Ge2SnSiO8 (P1) by HSE03 (remark: doubtful: it includes the strain energy of another functional's geometry) -> enthalpy of mixing ΔH_mix from the C2 end members GeSiO4 and GeSnO4 -3.951 meV per atom
Zr10Al3Sb3 (P-62m), Ge_Al center, sublattice concentration 1/6 by vdW-DF (remark: doubtful: it includes the strain energy of another functional's geometry) -> substitution energy -0.61 eV
CdZnIn4O8 (F-43m), N_O center (next to 1 Cd and 3 In), N doping level: 12.5% by DFT (LDA) -> total magnetic moment per cell 1 μ_B, maximum atom-resolved spin moment 0.515 μ_B
Al(0 0 1) slab, 4.0 Å thin film by DFT (LDA) (remark: doubtful: the result may have an error that comes from the set-up or the analysis) -> work function 4.48 eV [experimental value: work function = 4.41 eV (fcc, (001) face)]
Sc2Pb, film with its surfaces parallel to the (10-10) planes, thickness ≈ 9 Å, Hf substituted for the outermost Sc by DFT-PBE -> work function 3.90 eV
Pt3Se2Te4 (Cm), Bi_Te center (site 1 of 4), Bi doping level: 4.17% by DFT-PBE -> DOS near E_F (about ±0.4 eV) 0.333 states/eV per atom
BiTe (P-3m1), Sn_Bi center (site 3 of 3), sublattice concentration 1/18 by PBE+D3(BJ) (remark: doubtful) -> total magnetic moment per cell 0.435 μ_B, maximum atom-resolved spin moment 0.035 μ_B
Li2MgAg4Zn (R-3m), neutral Li_Mg center, 32-atom cell, chemical potentials of the pure elements by DFT-r2SCAN (remark: doubtful: it includes the strain energy of another functional's geometry) -> defect formation enthalpy ΔH_f 0.16 eV